Within PBEsol, Ba₆SeS₄ (space group C2/m) is found to have a ΔH_mix relative to Ba₆S₅ (C2/m) and Ba₆Se₅ (C2/m) of 3.015 meV per atom. the Ba₄PBiO (100) surface (space group I4mm) (10.2 Å thin film) was studied in MACE-MPA-0 (machine-learned potential), where its E_surf equals 0.34 J m⁻². Within MACE-MPA-0 (machine-learned potential), a S_O center in Y₃InO (space group P6₃/mmc) (1 out of 6) is found to have a substitution energy of 3.09 eV. A neutral v_As center (site 1 of 2) in K₂As₃ (space group Fmmm) (30 atoms per supercell) was studied in r²SCAN, where its mean outward NN displacement Δr around the defect equals -0.888 angstrom and its maximum host-atom displacement equals 0.914 angstrom. An As_Ge center in thortveitite-type Sc₂Ge₂O₇ (1 out of 8) was studied in LDA (remark: doubtful: it includes the strain energy of another functional's geometry), where its substitution energy equals 2.63 eV. A thin (110)-oriented layer of YAuAgIn (~10 Å thick) was studied in vdW-DF-C09, where its density of electronic states g(E) within roughly 0.2 eV on either side of the Fermi level equals 0.556 states/eV per atom. the KIrF₆ (112̄0) surface (space group R3̄m) (15.2 Å thin film) was studied in HISS, where its electron affinity χ equals 6.95 eV. Within WC, a Sc_Ca center in Ca₂NbNi₃As₄ (space group C222) (1 out of 6) is found to have a density of electronic states g(E) within roughly 0.4 eV on either side of the Fermi level of 0.512 states/eV per atom.